Simulation summary

* hexagonal La2O3 (P-3m1), Ge on La's site next to Ge on La's site: HSE06 (remark: the host may rearrange around Ge_La–Ge_La(+3)) E<sub>bind</sub> (positive = bound) for (Ge<sub>La</sub>–Ge<sub>La</sub>)<sup>3+</sup> from Ge<sub>La</sub><sup>1+</sup> + Ge<sub>La</sub><sup>1+</sup> + h⁺ 0.24 eV
* monoclinic zirconia, complex of carbon on the oxygen site and calcium on the zirconium site: HSE06 E<sub>bind</sub> (positive = bound) for Fermi energy at mid-gap 2.80 eV, E<sub>bind</sub> (positive = bound) for Fermi energy at the conduction band edge -1.39 eV